DFT results

| crystal | space group | case | functional | remark | result |
|---|---|---|---|---|---|
| Mo2RuIr5Al4 | I4/mmm | +1.6% uniaxial strain along [100] | r2SCAN meta-GGA | without LO-TO splitting | ω_max(Γ) 401 cm⁻¹ |
| NbMoVCrC2 | P4mm, tetragonal | - | HSE06 hybrid DFT | - | formation energy per atom -0.15 eV/atom |
| cobalt carbodiimide | P6_3/mmc, hexagonal | - | DFT-LDA | doubtful: it includes the strain energy of another functional's geometry | formation energy per atom -0.01 eV/atom |
| CaNi2P2 | I4/mmm, tetragonal | - | PET-OMat-S (machine-learned potential) | - | volume per atom 14.3 Å^3/atom |
| Ag2Al2Se3Te | C2, monoclinic | - | SevenNet-0+D3(BJ) (machine-learned potential) | - | formation energy per atom -0.50 eV/atom |
| La3InS | Pm-3m | - | PET-OMat-S (machine-learned potential) | - | wavenumber of the lowest-lying optical phonon at the Brillouin zone centre (negative if imaginary) 43.82 cm⁻¹ |
| K2CdThTe2S2 | P2/m | - | r2SCAN meta-GGA | - | mass per unit volume 4.769 g/cc; mean nearest-neighbour (NN) spacing 2.990 Å; lattice parameter a 7.836 Å; b-axis lattice constant 4.255 Å; cell parameter along the c axis 8.254 Å; lattice angle β of the conventional cell 110.2 deg |
| RbAgAsCl6 | C2, monoclinic | at the lattice parameters of KAgAsCl6 | HSE06 hybrid DFT | doubtful: the average over energy may be far from the value at the Fermi level itself, and can even change the other way | D(E) averaged from about 0.2 eV below to about 0.2 eV above E_F 0.512 states/eV per atom |
| Ge9C | R3m, rhombohedral | -0.8% [0001] uniaxial strain | r2SCAN+rVV10 | - | D(E) averaged from about 0.2 eV below to about 0.2 eV above E_F 0.064 states/eV per atom; strain-induced change in total energy 0.728 meV per atom; stress along the uniaxial loading direction (positive for tension) -1.438 GPa |
| PbWF6 | P312 | - | DFT-LDA | doubtful: it relaxed to a cell whose proportions differ from the given one's by over 8% | volume per atom 15.5 Å^3/atom |
| RuIr5 | Cmmm, orthorhombic | under biaxial strain of +3% in the (001) plane | HSE06 hybrid DFT | - | D(E) averaged from about 0.2 eV below to about 0.2 eV above E_F 0.681 states/eV per atom; strain-induced change in total energy 52.08 meV per atom; mean in-plane stress σ_∥ (positive = tensile) 19.02 GPa |
| La2AgAu | R-3m, rhombohedral | - | r2SCAN meta-GGA | - | volume per atom 30.6 Å^3/atom |
| MoS3 | Imma | - | CHGNet 0.3.0 (machine-learned potential) | - | wavenumber of the lowest-lying optical phonon at the Brillouin zone centre (negative if imaginary) -187.1 cm⁻¹ |
| TaNb2Au3 | P4/mmm, tetragonal | - | SG4 | without LO-TO splitting | ω_max(Γ) 189 cm⁻¹ |
| wurtzite zinc sulphide | - | +1.2% [11-20] uniaxial strain | GGA-PBEsol | - | strain-induced change in total energy 0.598 meV per atom; stress along the uniaxial loading direction (positive for tension) 1.097 GPa |
| BaNiZnBr6 | P312, trigonal | - | r2SCAN meta-GGA | - | total magnetic moment per atom 0.22 Bohr magnetons per atom |